First-principles data

CaO (Fm-3m), under [100] uniaxial tensile stress by r2SCAN meta-GGA (remark: past the first instability in r2SCAN) => elastic strain energy per atom under a tensile strain of 10% 58.5 meV/atom, elastic strain energy per atom under a tensile strain of 12.5% 83.0 meV/atom, elastic strain energy per atom under a tensile strain of 15% 108.8 meV/atom, elastic strain energy per atom under a tensile strain of 17.5% 135.2 meV/atom, elastic strain energy per atom under a tensile strain of 20% 161.6 meV/atom, elastic strain energy per atom under a tensile strain of 22.5% 187.5 meV/atom
Be (P63/mmc), under [0001] uniaxial tensile stress by r2SCAN meta-GGA => elastic strain energy per atom under a tensile strain of 1% 1.0 meV/atom, elastic strain energy per atom under a tensile strain of 2.5% 6.0 meV/atom, elastic strain energy per atom under a tensile strain of 5% 22.9 meV/atom, elastic strain energy per atom under a tensile strain of 7.5% 46.3 meV/atom, elastic strain energy per atom under a tensile strain of 10% 73.2 meV/atom, elastic strain energy per atom under a tensile strain of 12.5% 102.1 meV/atom
CdTe (F-43m), in shear on (110) along [1-10], other stresses relaxed by r2SCAN meta-GGA (remark: past the first instability in r2SCAN) => strain energy at 49% shear strain 185.4 meV/atom, strain energy at 52.5% shear strain 214.1 meV/atom, strain energy at 56% shear strain 245.0 meV/atom, strain energy at 59.5% shear strain 277.9 meV/atom, strain energy at 61.3% shear strain 294.8 meV/atom, strain energy at 63% shear strain 311.4 meV/atom
GeTe (R3m), polar rhombohedral structure, in compression along [2-1-10], other stresses relaxed by r2SCAN meta-GGA => elastic strain energy per atom under a compressive strain of 0.8% 0.3 meV/atom, elastic strain energy per atom under a compressive strain of 2% 2.2 meV/atom, elastic strain energy per atom under a compressive strain of 4% 8.7 meV/atom, elastic strain energy per atom under a compressive strain of 6% 18.7 meV/atom, elastic strain energy per atom under a compressive strain of 8% 32.5 meV/atom, elastic strain energy per atom under a compressive strain of 10% 51.4 meV/atom
InP (F-43m), ordered substitutional alloy with Ge occupying 1/8 of the In sites, electrically neutral F-43m cell of In7GeP8, shear loading along [11-2] on (111), fully relaxed apart from the imposed shear by r2SCAN meta-GGA => strain energy at 42% shear strain 178.6 meV/atom
IrSi (Pnma), MnP-type structure, axes b < a < c, in tension along [100], other stresses relaxed by r2SCAN meta-GGA => elastic strain energy per atom under a tensile strain of 1% 1.7 meV/atom, elastic strain energy per atom under a tensile strain of 2.5% 10.3 meV/atom, elastic strain energy per atom under a tensile strain of 3.8% 22.4 meV/atom, elastic strain energy per atom under a tensile strain of 4.4% 29.9 meV/atom, elastic strain energy per atom under a tensile strain of 5% 38.4 meV/atom, elastic strain energy per atom under a tensile strain of 5.6% 47.7 meV/atom
LiF (Fm-3m), in shear on (111) along [11-2], other stresses relaxed by r2SCAN meta-GGA (remark: past the first instability in r2SCAN) => strain energy at 42% shear strain 176.8 meV/atom, strain energy at 45.5% shear strain 198.1 meV/atom, strain energy at 49% shear strain 219.1 meV/atom
AlCo (Pm-3m), under [100] uniaxial tensile stress by r2SCAN meta-GGA (remark: run without spin, though a magnetic state lies lower at the highest stress; past the first instability in r2SCAN) => elastic strain energy per atom under a tensile strain of 57.5% 941.4 meV/atom, elastic strain energy per atom under a tensile strain of 60% 1007.8 meV/atom, elastic strain energy per atom under a tensile strain of 62.5% 1074.5 meV/atom, elastic strain energy per atom under a tensile strain of 65% 1140.9 meV/atom, elastic strain energy per atom under a tensile strain of 67.5% 1206.7 meV/atom, elastic strain energy per atom under a tensile strain of 70% 1271.6 meV/atom
LiO3Ta (R3c), LiNbO3 prototype, isotropic in-plane tensile strain in (11-20), out-of-plane dimension relaxed by r2SCAN meta-GGA (remark: past the first instability in r2SCAN) => stored elastic energy when biaxially strained by 8% 97.1 meV/atom, stored elastic energy when biaxially strained by 10% 138.5 meV/atom, stored elastic energy when biaxially strained by 12% 182.7 meV/atom, stored elastic energy when biaxially strained by 14% 229.0 meV/atom, stored elastic energy when biaxially strained by 15.2% 257.8 meV/atom, stored elastic energy when biaxially strained by 16% 276.4 meV/atom
MoS2 (P63/mmc), 2H, (0001)[2-1-10] shear, all other stress components relaxed by r2SCAN+rVV10 => strain energy at 1.4% shear strain 0.2 meV/atom, strain energy at 3.5% shear strain 1.0 meV/atom, strain energy at 5.2% shear strain 2.1 meV/atom, strain energy at 6.1% shear strain 2.7 meV/atom, strain energy at 7% shear strain 3.4 meV/atom, strain energy at 7.9% shear strain 4.0 meV/atom
Mo5Si3 (I4/mcm), W5Si3-type structure, in tension along [001], other stresses relaxed by r2SCAN meta-GGA (remark: past the first instability in r2SCAN) => elastic strain energy per atom under a tensile strain of 10% 114.8 meV/atom, elastic strain energy per atom under a tensile strain of 12.5% 164.9 meV/atom, elastic strain energy per atom under a tensile strain of 15% 217.6 meV/atom, elastic strain energy per atom under a tensile strain of 17.5% 271.9 meV/atom, elastic strain energy per atom under a tensile strain of 20% 327.5 meV/atom, elastic strain energy per atom under a tensile strain of 22.5% 384.1 meV/atom
Al3Ir (P63/mmc), structure type Na3As, tensile axis ∥ [0001], other σ_ij = 0 by r2SCAN meta-GGA => elastic strain energy per atom under a tensile strain of 15% 246.8 meV/atom, elastic strain energy per atom under a tensile strain of 17.5% 307.9 meV/atom
GaN (P63mc), ordered substitutional alloy with Sc occupying 1/6 of the Ga sites, wurtzite-type, uncharged Ga5ScN6 cell in space group P31m, under pure shear stress along [-12-10] on (10-10), remaining stresses relaxed by r2SCAN meta-GGA => strain energy at 1.4% shear strain 0.6 meV/atom, strain energy at 3.5% shear strain 4.0 meV/atom, strain energy at 7% shear strain 15.8 meV/atom, strain energy at 10.5% shear strain 34.8 meV/atom, strain energy at 14% shear strain 60.4 meV/atom, strain energy at 17.5% shear strain 91.2 meV/atom
Ni3Al (Pm-3m), L12 structure, in shear on (111) along [1-10], other stresses relaxed by DFT (PBEsol) => strain energy at 17.5% shear strain 46.4 meV/atom, strain energy at 19.2% shear strain 52.7 meV/atom, strain energy at 21% shear strain 58.8 meV/atom
F2Sr (Fm-3m), CaF2-type, under pure shear stress on (111) along [11-2] by r2SCAN meta-GGA => strain energy at 1.4% shear strain 0.4 meV/atom, strain energy at 3.5% shear strain 2.3 meV/atom, strain energy at 7% shear strain 9.2 meV/atom, strain energy at 10.5% shear strain 20.8 meV/atom, strain energy at 14% shear strain 37.1 meV/atom, strain energy at 17.5% shear strain 58.0 meV/atom